Crystal  System  Theory  Remark  Electronic reaction energy [eV]  Reaction free energy with each gas at 1 bar (200 °C) [eV]  Reaction free energy with each gas at 1 bar (300 °C) [eV]  Reaction free energy with each gas at 1 bar (400 °C) [eV]
reaction RuCp2(g) + chd(g) → Ru(s) + C6H6(g) + 2 CpH(g)  chd: 1,3-cyclohexadiene  rev-vdW-DF2  this method missed its lab check, putting depositions too far uphill  -0.16  -1.07  -1.25  -1.42